Relaxed structures from a DFT study of an ordered monolayer of the carboxylic acid C3H6O2 (R-COOH → RCOO* + H*, R = ethyl, H* on a surface anion) on bare GaN(10-10)

They can include metastable forms, forms that only their symmetry keeps from distorting, and reference structures, such as a clean host or a free molecule. Many lattices were held, and may come from another functional. Learned potentials proposed many of the starting structures, and made any amorphous part.

A slab (6 C, 24 Ga, 12 H, 24 N and 4 O atoms), relaxed in rev-vdW-DF2 with the first 24 atoms held:
70
Lattice="-8.053 1.5158 0 -0.3234 -6.0632 0 0 0 30" pbc="T T F"
N -2.652 -5.104 1
N -7.912 -2.072 1
N -5.12 -0.557 1
Ga -7.057 -3.647 1.248
Ga -4.265 -2.131 1.248
Ga -1.473 -0.616 1.248
Ga -1.551 -3.802 1.797
Ga -6.812 -0.77 1.797
Ga -4.02 0.746 1.797
N -5.271 -3.609 1.881
N -2.479 -2.093 1.881
N -7.74 0.939 1.881
N -1.259 -4.341 3.729
N -6.519 -1.309 3.729
N -3.727 0.207 3.729
Ga -0.334 -6.043 3.779
Ga -5.595 -3.012 3.779
Ga -2.803 -1.496 3.779
Ga -2.953 -4.549 4.622
N -6.677 -4.348 4.649
N -3.885 -2.832 4.649
Ga -8.214 -1.517 4.622
N -1.093 -1.316 4.649
Ga -5.422 -0.001 4.622
N -2.647 -5.096 6.488
Ga -6.984 -3.779 6.513
Ga -4.189 -2.27 6.518
N -7.918 -2.065 6.508
Ga -1.401 -0.753 6.512
N -5.128 -0.556 6.486
Ga -4.356 -5.295 7.393
Ga -1.566 -3.784 7.435
N -5.297 -3.581 7.436
N -2.482 -2.066 7.432
Ga -6.814 -0.757 7.433
N -7.752 0.962 7.445
N -3.718 0.196 9.219
Ga -0.338 -6.051 9.283
N -1.266 -4.355 9.322
Ga -5.529 -2.999 9.326
Ga -2.844 -1.543 9.309
N -6.506 -1.301 9.318
Ga -3.042 -4.474 10.132
N -6.67 -4.365 10.171
Ga -0.166 -3.029 10.198
N -3.887 -2.816 10.22
N -1.093 -1.335 10.164
Ga -5.378 0.023 10.157
H -6.841 -4.051 11.14
H -1.191 -1.066 11.157
O -3.044 -5.328 11.934
O -7.82 -2.221 11.922
O -4.811 -0.195 12.01
C -3.659 0.087 12.511
O -8.046 -0.211 12.932
C -7.721 -1.407 12.962
H -5.454 -3.021 13.304
H -6.844 -4.117 13.555
H -3.212 -1.512 13.784
C -3.399 -0.427 13.906
C -6.282 -3.275 13.987
H -1.288 0.051 14.096
C -7.185 -2.064 14.222
H -4.344 -0.347 14.466
C -2.231 0.242 14.624
H -2.706 -4.732 14.692
H -8.068 -2.356 14.821
H -6.676 -1.274 14.795
H -5.848 -3.616 14.941
H -2.139 -0.156 15.646

A slab (6 C, 24 Ga, 12 H, 24 N and 4 O atoms), relaxed in rev-vdW-DF2 with the first 24 atoms held:
70
Lattice="8.3763 4.5474 0 -2.4687 4.5474 0 0 0 30" pbc="T T F"
N 0.464 2.475 1
N 3.256 3.991 1
N 6.048 5.507 1
Ga 1.319 0.9 1.248
Ga 4.111 2.416 1.248
Ga 6.903 3.932 1.248
Ga -1.228 2.262 1.797
Ga 1.564 3.777 1.797
Ga 4.356 5.293 1.797
N -2.155 3.97 1.881
N 0.637 5.486 1.881
N 3.429 7.002 1.881
N -0.935 1.723 3.729
N 1.857 3.239 3.729
N 4.649 4.754 3.729
Ga -0.011 0.02 3.779
Ga 2.781 1.536 3.779
Ga 5.573 3.052 3.779
Ga 0.163 3.03 4.622
Ga 2.955 4.546 4.622
N -0.769 4.747 4.649
Ga 5.747 6.062 4.622
N 2.023 6.263 4.649
N 4.815 7.778 4.649
Ga 1.389 0.758 6.518
Ga 4.185 2.282 6.506
N 0.449 2.471 6.489
Ga 6.985 3.8 6.518
N 3.264 4 6.485
N 6.044 5.513 6.511
Ga 1.552 3.793 7.385
Ga 4.347 5.303 7.431
N 0.636 5.514 7.413
N 3.418 7.023 7.445
N 6.198 8.544 7.449
Ga -1.238 2.283 7.451
N 1.864 3.22 9.211
Ga 0.064 0.047 9.342
N -0.93 1.725 9.333
Ga 5.59 3.039 9.28
N 4.64 4.736 9.324
Ga 0.268 6.031 9.287
Ga 0.148 3.141 10.133
Ga 2.911 4.514 10.154
N -0.755 4.765 10.213
Ga 5.742 6.074 10.215
N 2.035 6.23 10.164
N 4.832 7.78 10.168
H 1.91 6.533 11.139
H 4.632 8.053 11.143
O 2.936 3.601 11.898
O 0.82 2.75 11.964
O 6.069 5.413 11.977
C 2.014 2.835 12.388
O 4.045 6.209 12.59
C 5.081 5.574 12.847
H -1.069 4.724 12.967
H 0.984 6.196 13.394
C 2.417 1.99 13.575
C 1.47 0.826 13.853
H 5.381 3.802 13.949
H 0.458 1.187 14.086
C 5.319 4.884 14.172
H 2.487 2.673 14.443
H 6.327 5.165 14.524
H -0.633 4.779 14.704
H 3.249 4.941 14.832
C 4.251 5.186 15.216
H 4.245 6.254 15.482
H 4.427 4.605 16.134

A slab (6 C, 24 Ga, 12 H, 24 N and 4 O atoms), relaxed in rev-vdW-DF2 with the first 24 atoms held:
70
Lattice="8.3763 4.5474 0 -2.4687 4.5474 0 0 0 30" pbc="T T F"
N 0.464 2.475 1
N 3.256 3.991 1
N 6.048 5.507 1
Ga 1.319 0.9 1.248
Ga 4.111 2.416 1.248
Ga 6.903 3.932 1.248
Ga -1.228 2.262 1.797
Ga 1.564 3.777 1.797
Ga 4.356 5.293 1.797
N -2.155 3.97 1.881
N 0.637 5.486 1.881
N 3.429 7.002 1.881
N -0.935 1.723 3.729
N 1.857 3.239 3.729
N 4.649 4.754 3.729
Ga -0.011 0.02 3.779
Ga 2.781 1.536 3.779
Ga 5.573 3.052 3.779
Ga 0.163 3.03 4.622
Ga 2.955 4.546 4.622
N -0.769 4.747 4.649
Ga 5.747 6.062 4.622
N 2.023 6.263 4.649
N 4.815 7.778 4.649
Ga 1.384 0.769 6.502
Ga 4.194 2.288 6.507
N 0.457 2.484 6.493
N 3.262 4 6.487
N 6.039 5.504 6.511
Ga 4.507 8.332 6.524
Ga 1.565 3.804 7.392
N -2.156 4.005 7.422
N 0.622 5.513 7.423
Ga 7.132 6.827 7.429
N 3.404 7.013 7.44
Ga 4.343 5.3 7.462
Ga 2.79 1.556 9.241
N 1.885 3.267 9.246
N -0.92 1.721 9.306
Ga 8.307 4.516 9.298
N 4.648 4.719 9.337
Ga 3.183 7.596 9.332
Ga 0.176 3.067 10.088
N -0.762 4.75 10.143
Ga 5.713 6.128 10.2
N 2.011 6.229 10.17
N 4.833 7.775 10.172
Ga 2.977 4.563 10.275
H -0.952 4.992 11.124
H 1.879 6.57 11.132
O 2.826 3.355 11.919
O 0.651 2.681 11.957
O 6.041 5.723 12.073
O 3.792 5.679 12.242
C 1.859 2.679 12.398
C 4.935 5.749 12.755
H -1.724 4.715 13.176
H 0.627 5.775 13.31
C 2.175 1.779 13.577
C 1.044 0.842 13.993
H 0.147 1.407 14.284
C 5.096 5.876 14.259
H 2.477 2.442 14.409
H 5.69 6.788 14.449
H 5.735 5.033 14.582
H 3.166 6.767 14.72
H -1.104 4.77 14.844
H 3.188 4.994 14.815
C 3.777 5.902 15.023
H 3.953 5.96 16.108

A slab (3 C, 16 Ga, 6 H, 16 N and 2 O atoms), relaxed in rev-vdW-DF2 with the first 16 atoms held:
43
Lattice="0.3234 6.0632 0 -5.2608 3.0316 0 0 0 30" pbc="T T F"
N -4.797 5.507 1
N -2.005 7.022 1
Ga -3.942 3.932 1.248
Ga -1.15 5.448 1.248
Ga -1.228 2.262 1.797
Ga -3.697 6.809 1.797
N -2.155 3.97 1.881
N -4.624 8.518 1.881
N -0.935 1.723 3.729
N -3.404 6.27 3.729
Ga -0.011 0.02 3.779
Ga -2.48 4.567 3.779
N -3.561 3.231 4.649
N -0.769 4.747 4.649
Ga -5.098 6.062 4.622
Ga -2.306 7.578 4.622
Ga -3.864 3.791 6.518
Ga -1.078 5.314 6.514
N -4.805 5.504 6.495
N -2.003 7.033 6.495
Ga -1.235 2.273 7.44
N -2.155 3.991 7.431
Ga -3.711 6.833 7.395
N -4.65 8.548 7.439
N -3.392 6.255 9.226
Ga -5.21 3.063 9.326
Ga -2.513 4.514 9.3
N -0.936 1.715 9.357
Ga -2.718 1.588 10.134
Ga -5.064 6.088 10.142
N -3.563 3.247 10.226
N -0.763 4.733 10.159
H -0.919 5.032 11.131
O -2.384 6.753 11.949
O -4.515 5.918 12.02
C -3.346 6.122 12.512
H -3.021 3.5 12.996
H -1.41 4.213 13.258
C -2.424 4.124 13.679
C -3.074 5.509 13.864
H -4.032 5.408 14.395
H -2.408 6.175 14.433
H -2.339 3.614 14.65

A slab (3 C, 16 Ga, 6 H, 16 N and 2 O atoms), relaxed in rev-vdW-DF2 with the first 16 atoms held:
43
Lattice="5.5842 3.0316 0 -2.4687 4.5474 0 0 0 30" pbc="T T F"
N 0.464 2.475 1
N 3.256 3.991 1
Ga 1.319 0.9 1.248
Ga 4.111 2.416 1.248
Ga -1.228 2.262 1.797
Ga 1.564 3.777 1.797
N -2.155 3.97 1.881
N 0.637 5.486 1.881
N -0.935 1.723 3.729
N 1.857 3.239 3.729
Ga -0.011 0.02 3.779
Ga 2.781 1.536 3.779
Ga 0.163 3.03 4.622
Ga 2.955 4.546 4.622
N -0.769 4.747 4.649
N 2.023 6.263 4.649
Ga 1.391 0.756 6.519
Ga 4.189 2.284 6.514
N 0.451 2.47 6.495
N 3.266 4.003 6.493
Ga -1.237 2.28 7.447
Ga 1.555 3.795 7.384
N 0.633 5.513 7.419
N 3.406 7.025 7.454
N 1.862 3.221 9.218
Ga 2.736 1.485 9.29
Ga -2.406 4.577 9.342
N -0.928 1.715 9.36
Ga 0.151 3.142 10.14
Ga 2.912 4.53 10.124
N -0.761 4.763 10.222
N 2.026 6.244 10.172
H 1.863 6.528 11.148
O 0.821 2.817 12
O 2.879 3.821 11.964
C 1.931 3.142 12.523
H 0.016 5.151 13.203
H 1.542 6.058 13.425
C 0.538 5.88 13.842
C 2.209 2.645 13.921
H 1.246 2.474 14.423
H 2.778 3.41 14.469
H 0.662 5.449 14.846

A slab (3 C, 16 Ga, 6 H, 16 N and 2 O atoms), relaxed in rev-vdW-DF2 with the first 16 atoms held:
43
Lattice="0.3234 6.0632 0 -5.2608 3.0316 0 0 0 30" pbc="T T F"
N -4.797 5.507 1
N -2.005 7.022 1
Ga -3.942 3.932 1.248
Ga -1.15 5.448 1.248
Ga -1.228 2.262 1.797
Ga -3.697 6.809 1.797
N -2.155 3.97 1.881
N -4.624 8.518 1.881
N -0.935 1.723 3.729
N -3.404 6.27 3.729
Ga -0.011 0.02 3.779
Ga -2.48 4.567 3.779
N -3.561 3.231 4.649
N -0.769 4.747 4.649
Ga -5.098 6.062 4.622
Ga -2.306 7.578 4.622
Ga -3.864 3.791 6.518
Ga -1.077 5.314 6.514
N -4.805 5.504 6.494
N -2.003 7.033 6.494
Ga -1.235 2.274 7.439
N -2.155 3.991 7.43
Ga -3.712 6.834 7.394
N -4.65 8.549 7.439
N -3.392 6.255 9.225
Ga -5.209 3.064 9.326
Ga -2.513 4.515 9.299
N -0.936 1.716 9.356
Ga -2.718 1.589 10.133
Ga -5.064 6.089 10.142
N -3.563 3.248 10.226
N -0.763 4.734 10.159
H -0.918 5.033 11.131
O -2.39 6.756 11.945
O -4.518 5.915 12.018
C -3.351 6.128 12.512
H -3.011 3.512 13.034
H -1.405 4.247 13.27
C -2.413 4.152 13.702
C -3.079 5.531 13.87
H -4.037 5.424 14.399
H -2.423 6.211 14.436
H -2.312 3.657 14.679

A slab (6 C, 40 Ga, 12 H, 40 N and 4 O atoms), relaxed in rev-vdW-DF2 with the first 40 atoms held:
102
Lattice="-13.6372 -1.5158 0 -0.3234 -6.0632 0 0 0 30" pbc="T T F"
N -5.444 -6.62 1
N -13.497 -5.104 1
N -2.652 -5.104 1
N -10.705 -3.588 1
N -7.912 -2.072 1
Ga -12.642 -6.679 1.248
Ga -9.85 -5.163 1.248
Ga -7.057 -3.647 1.248
Ga -4.265 -2.131 1.248
Ga -1.473 -0.616 1.248
Ga -4.343 -5.317 1.797
Ga -12.396 -3.802 1.797
Ga -1.551 -3.802 1.797
Ga -9.604 -2.286 1.797
Ga -6.812 -0.77 1.797
N -10.855 -6.64 1.881
N -8.063 -5.125 1.881
N -5.271 -3.609 1.881
N -13.324 -2.093 1.881
N -2.479 -2.093 1.881
N -4.051 -5.856 3.729
N -12.104 -4.341 3.729
N -1.259 -4.341 3.729
N -9.312 -2.825 3.729
N -6.519 -1.309 3.729
Ga -11.179 -6.043 3.779
Ga -0.334 -6.043 3.779
Ga -8.387 -4.527 3.779
Ga -5.595 -3.012 3.779
Ga -2.803 -1.496 3.779
N -12.261 -7.38 4.649
Ga -5.745 -6.065 4.622
N -9.469 -5.864 4.649
Ga -2.953 -4.549 4.622
N -6.677 -4.348 4.649
Ga -11.006 -3.033 4.622
Ga -0.161 -3.033 4.622
N -3.885 -2.832 4.649
Ga -8.214 -1.517 4.622
N -1.093 -1.316 4.649
Ga -12.569 -6.818 6.527
N -5.454 -6.617 6.491
Ga -9.778 -5.295 6.512
N -13.496 -5.092 6.516
N -2.65 -5.112 6.486
Ga -6.983 -3.788 6.515
N -10.709 -3.58 6.487
Ga -4.195 -2.265 6.511
N -7.905 -2.067 6.491
Ga -1.387 -0.765 6.527
Ga -7.143 -6.819 7.432
N -10.864 -6.6 7.434
Ga -4.36 -5.291 7.387
N -8.079 -5.112 7.425
Ga -12.397 -3.757 7.426
Ga -1.567 -3.805 7.414
N -5.284 -3.571 7.437
Ga -9.616 -2.255 7.39
N -2.498 -2.09 7.43
N -13.342 -2.056 7.459
N -4.052 -5.874 9.218
N -9.299 -2.837 9.216
Ga -11.226 -6.092 9.321
Ga -8.327 -4.523 9.292
N -1.27 -4.371 9.336
N -12.07 -4.337 9.337
Ga -5.646 -3.056 9.324
Ga -2.761 -1.494 9.29
N -6.512 -1.31 9.345
Ga -13.604 -1.529 9.421
Ga -0.231 -2.897 9.967
N -9.46 -5.87 10.147
Ga -5.767 -5.949 10.125
Ga -3.007 -4.564 10.135
Ga -11.001 -2.911 10.149
Ga -8.256 -1.517 10.124
N -12.248 -7.364 10.246
N -6.695 -4.338 10.225
N -3.884 -2.846 10.158
N -1.119 -1.315 10.218
H -9.628 -5.584 11.12
H -4.042 -2.555 11.131
O -5.021 -6.44 11.932
O -10.186 -3.483 11.918
O -3.15 -5.125 12.01
O -8.378 -2.091 11.988
C -9.096 -3.056 12.436
C -3.971 -5.979 12.504
H -6.586 -4.089 13.018
H -2.339 -2.254 13.183
H -4.08 -2.471 13.531
H -8.97 -4.779 13.667
C -8.614 -3.736 13.698
C -7.099 -3.658 13.893
C -3.158 -1.969 13.862
C -3.343 -0.444 13.885
H -6.768 -2.614 13.997
H -2.764 -6.004 14.259
H -4.515 -6.242 14.539
H -9.15 -3.259 14.54
H -6.803 -4.212 14.796
H -2.911 -2.337 14.868

A slab (6 C, 40 Ga, 12 H, 40 N and 4 O atoms), relaxed in rev-vdW-DF2 with the first 40 atoms held:
102
Lattice="-2.1454 10.6106 0 -8.053 1.5158 0 0 0 30" pbc="T T F"
N -2.328 0.959 1
N -7.589 3.991 1
N -4.797 5.507 1
N -2.005 7.022 1
N -7.266 10.054 1
Ga -6.734 2.416 1.248
Ga -3.942 3.932 1.248
Ga -1.15 5.448 1.248
Ga -6.411 8.479 1.248
Ga -3.619 9.995 1.248
Ga -1.228 2.262 1.797
Ga -6.489 5.293 1.797
Ga -3.697 6.809 1.797
Ga -8.957 9.841 1.797
Ga -6.165 11.357 1.797
N -4.948 2.455 1.881
N -2.155 3.97 1.881
N -7.416 7.002 1.881
N -4.624 8.518 1.881
N -9.885 11.549 1.881
N -0.935 1.723 3.729
N -6.196 4.754 3.729
N -3.404 6.27 3.729
N -8.665 9.302 3.729
N -5.873 10.818 3.729
Ga -0.011 0.02 3.779
Ga -5.272 3.052 3.779
Ga -2.48 4.567 3.779
Ga -7.74 7.599 3.779
Ga -4.948 9.115 3.779
Ga -2.63 1.514 4.622
N -6.354 1.715 4.649
N -3.561 3.231 4.649
Ga -7.89 4.546 4.622
Ga -5.098 6.062 4.622
N -8.822 6.263 4.649
Ga -2.306 7.578 4.622
N -6.03 7.778 4.649
N -3.238 9.294 4.649
Ga -7.567 10.609 4.622
N -2.327 0.966 6.516
Ga -6.665 2.282 6.511
Ga -3.855 3.793 6.529
N -7.596 3.995 6.487
Ga -1.083 5.305 6.522
N -4.785 5.513 6.493
N -2.019 7.023 6.494
Ga -6.333 8.339 6.512
Ga -3.542 9.853 6.521
N -7.267 10.054 6.484
Ga -1.232 2.308 7.424
N -4.969 2.465 7.431
Ga -6.494 5.314 7.386
N -7.421 7.027 7.417
N -4.642 8.535 7.44
Ga -8.977 9.861 7.39
Ga -6.189 11.365 7.405
N -9.893 11.586 7.436
N -2.174 4.009 7.464
Ga -3.7 6.816 7.454
N -6.18 4.732 9.219
N -8.677 9.284 9.22
N -0.898 1.722 9.331
Ga -5.221 3.05 9.299
Ga -7.795 7.547 9.284
Ga -4.878 9.113 9.318
Ga -2.2 10.582 9.321
N -5.89 10.789 9.322
Ga -2.438 4.553 9.433
N -3.397 6.269 9.37
Ga -2.695 1.646 9.966
Ga -7.889 4.665 10.133
Ga -5.141 6.054 10.135
N -6.032 7.769 10.143
Ga -7.623 10.582 10.135
N -6.344 1.69 10.177
N -3.575 3.23 10.221
N -8.796 6.277 10.237
Ga -2.336 7.702 10.151
N -3.254 9.323 10.228
H -6.516 1.994 11.145
H -6.181 8.051 11.121
O -7.14 4.144 11.94
O -7.609 9.788 11.941
O -5.311 5.517 12.012
O -1.635 7.327 11.972
C -8.515 8.996 12.426
C -6.108 4.643 12.513
H -1.043 4.839 13.045
H -3.993 3.11 13.08
H -5.387 2.034 13.352
H -7.077 7.87 13.496
C -8.121 8.195 13.647
C -4.835 2.898 13.756
C -5.752 4.131 13.886
C -9.047 7.014 13.926
H -2.017 5.839 14.142
H -6.674 3.876 14.429
H -5.221 4.932 14.421
H -8.087 8.9 14.498
H -4.44 2.62 14.743
H -8.683 6.437 14.79

A slab (6 C, 40 Ga, 12 H, 40 N and 4 O atoms), relaxed in rev-vdW-DF2 with the first 40 atoms held:
102
Lattice="-13.6372 -1.5158 0 -0.3234 -6.0632 0 0 0 30" pbc="T T F"
N -5.444 -6.62 1
N -13.497 -5.104 1
N -2.652 -5.104 1
N -10.705 -3.588 1
N -7.912 -2.072 1
Ga -12.642 -6.679 1.248
Ga -9.85 -5.163 1.248
Ga -7.057 -3.647 1.248
Ga -4.265 -2.131 1.248
Ga -1.473 -0.616 1.248
Ga -4.343 -5.317 1.797
Ga -12.396 -3.802 1.797
Ga -1.551 -3.802 1.797
Ga -9.604 -2.286 1.797
Ga -6.812 -0.77 1.797
N -10.855 -6.64 1.881
N -8.063 -5.125 1.881
N -5.271 -3.609 1.881
N -13.324 -2.093 1.881
N -2.479 -2.093 1.881
N -4.051 -5.856 3.729
N -12.104 -4.341 3.729
N -1.259 -4.341 3.729
N -9.312 -2.825 3.729
N -6.519 -1.309 3.729
Ga -11.179 -6.043 3.779
Ga -0.334 -6.043 3.779
Ga -8.387 -4.527 3.779
Ga -5.595 -3.012 3.779
Ga -2.803 -1.496 3.779
N -12.261 -7.38 4.649
Ga -5.745 -6.065 4.622
N -9.469 -5.864 4.649
Ga -2.953 -4.549 4.622
N -6.677 -4.348 4.649
Ga -11.006 -3.033 4.622
Ga -0.161 -3.033 4.622
N -3.885 -2.832 4.649
Ga -8.214 -1.517 4.622
N -1.093 -1.316 4.649
Ga -12.568 -6.818 6.527
N -5.455 -6.616 6.492
Ga -9.777 -5.296 6.513
N -13.495 -5.093 6.514
N -2.651 -5.111 6.485
Ga -6.984 -3.788 6.515
N -10.708 -3.58 6.488
Ga -4.196 -2.264 6.51
N -7.905 -2.066 6.492
Ga -1.387 -0.765 6.526
Ga -7.143 -6.819 7.437
N -10.863 -6.601 7.435
Ga -4.362 -5.29 7.385
N -8.079 -5.111 7.428
Ga -12.396 -3.757 7.424
Ga -1.566 -3.804 7.41
N -5.284 -3.569 7.436
Ga -9.614 -2.257 7.393
N -2.498 -2.089 7.428
N -13.342 -2.056 7.458
N -4.05 -5.872 9.214
N -9.298 -2.841 9.22
Ga -11.225 -6.092 9.321
Ga -8.325 -4.526 9.298
N -1.268 -4.369 9.33
N -12.071 -4.338 9.334
Ga -5.646 -3.056 9.322
Ga -2.76 -1.491 9.286
Ga -13.605 -1.528 9.419
N -6.513 -1.31 9.351
Ga -0.232 -2.896 9.966
Ga -5.762 -5.951 10.133
Ga -3.007 -4.557 10.122
Ga -11.004 -2.913 10.145
Ga -8.256 -1.526 10.137
N -12.25 -7.364 10.244
N -9.46 -5.874 10.151
N -6.689 -4.339 10.225
N -3.883 -2.843 10.152
N -1.119 -1.314 10.219
H -9.628 -5.584 11.124
H -4.048 -2.556 11.126
O -4.976 -6.486 11.917
O -10.239 -3.446 11.937
O -3.134 -5.138 11.987
O -8.399 -2.088 12.009
C -3.891 -6.064 12.45
C -9.189 -2.975 12.499
H -7.189 -4.721 12.947
H -8.684 -5.65 13.226
H -1.016 -0.743 13.349
C -8.033 -4.864 13.64
H -3.36 -1.73 13.647
C -3.149 -0.651 13.749
C -8.807 -3.547 13.842
C -1.697 -0.395 14.141
H -1.834 -5.386 14.293
H -9.72 -3.724 14.429
H -8.175 -2.812 14.361
H -4.174 -6.353 14.524
H -7.647 -5.225 14.605
H -1.456 -0.925 15.074
